Simulation summary

rutile (TiO2), complex formed by titanium-site gallium and a vacant oxygen site, charge 0, spin 1/2, about C1 symmetry, nucleus: Ti with 6 O at 2.00 to 2.02 Å, with the most spin
functional: HSE06
remark: hardly checked against measurements for such a metal; the defect's images may have set the spin's place; much of the isotropic part may be the PAW potential's error; the orbital term is left out, and may be large
⁴⁷Ti principal hyperfine coupling constant (smallest in magnitude): 10.2 MHz
principal value of A(⁴⁷Ti) with the second-largest magnitude: 20.4 MHz
⁴⁷Ti principal hyperfine coupling constant (largest in magnitude): 52.6 MHz
core spin-polarisation contribution to the ⁴⁷Ti Fermi contact term: 44.9 MHz